First-principles data

Task: estimate the HSE06 result for a (0001) slab of trilithium bismuthide (space group P63/mmc, hexagonal) (4.2 Å film).
Answer: calculated minimum vertical band gap 1.340 eV

Q: What does WC give for the (111) surface of Cr (space group Im-3m) (4.9 Å film)?
A: The WF is 4.19 eV.
Measurements on Cr (Im-3m) find a work function of 4.37 eV (clean surface).